DFT results

According to HSE, cubic CdZn7Se8 [F-43m] has a theoretical E_gap with SO coupling of 2.08 eV.

At the r2SCAN+rVV10 level, a cubic TiN (100)/tetragonal AgGaSe2 (101) stack shows a minimum interfacial distance of 2.69 angstrom and an interface dipole potential of -2.67 eV.

According to a dielectric-dependent hybrid + spin-orbit coupling, the interface of KTaO3 with BaTiO3 on Ba0.5Pb0.5Sn0.25Ti0.75O3(001) has a VBM of the first layer relative to the second layer of -0.375 eV, a theoretical band gap of the first layer of 3.75 eV and a theoretical band gap of the second layer of 3.18 eV.

According to r2SCAN+rVV10, hexagonal Ca2NI [P63/mmc] has a r2SCAN+rVV10 work of adhesion Wad with Ag(001) of 0.32 J/m2, a γ_int with Ag(001) (r²SCAN+rVV10) of 1.46 J/m2 and a Wad/W_coh with Ag(001) (r²SCAN+rVV10) of 0.13.

At the r2SCAN+rVV10 level, an orthorhombic Ni2Si (100)/hexagonal SrAg5 (10-10) stack shows a work of separation (WoS) of 2.41 J/m2, a minimum interfacial distance of 2.45 angstrom and a ΔΦ (film relative to the substrate) of 0.347 eV.

At the r2SCAN+rVV10 level, a cubic TlCl (100)/rhombohedral La4Ti3O12 (10-14) stack shows a work of separation (WoS) of 0.609 J/m2, a minimum interfacial distance of 2.49 angstrom and an interface dipole potential of -0.290 eV.

According to r2SCAN+rVV10 with HSE06 band edges, cubic Pd (100) on an orthorhombic CsCuO (110) substrate (remark: this method failed a lab check: a barrier's change between two metals on one substrate) has a barrier height ΦBn of 1.56 eV and a barrier height ΦBp of 0.626 eV.

At the r2SCAN+rVV10 level, F-43m CdTe(100) on P4/nmm LaOBr(001) shows a work of separation (WoS) of 0.186 J/m2, a minimum interfacial distance of 3.34 angstrom and an interface dipole potential of 0.426 eV.

At the r2SCAN+rVV10 with HSE06 band edges level, P213 CoSi(100) on F-43m InP(100), fit 2 (remark: this method failed a lab check: a barrier's change between two metals on one substrate) shows a barrier height ΦBn of 0.307 eV and a barrier height ΦBp of 1.07 eV.

At the r2SCAN+rVV10 with HSE06 band edges level, a film of cubic SrTe (100) on cubic GaAs (110) shows a VBM of the film relative to the substrate of -0.183 eV and a CBM of the film relative to the substrate of 0.709 eV.

At the r2SCAN+rVV10 level, a hexagonal Mg (0001)/orthorhombic BaCu2Se2 (101) stack shows a minimum interfacial distance of 2.60 angstrom and an interface dipole potential of -0.0220 eV.

According to r2SCAN with HSE06 band edges, a HfB2 contact on InAlP2 (110) (remark: this method failed a lab check: a barrier's change between two contacts on one III–V crystal; this method failed a lab check: a barrier's change between two nitrides or other such compounds on Si or Ge) has a barrier height ΦBn of 0.856 eV and a barrier height ΦBp of 1.38 eV.